Calculated properties

formula, space group, case, method, calculated minimum direct band gap [eV], measured
InNaS2, "R-3m, #166", +2.4% biaxial strain in the (0001) plane, HSE06, 2.825, -
kyanite (Al2SiO5), P-1, at 3 GPa, HSEsol, 7.915, "Al2SiO5 (kyanite, P-1) at ambient pressure: band gap 9.4 eV (300 K, normal-incidence specular reflectance)"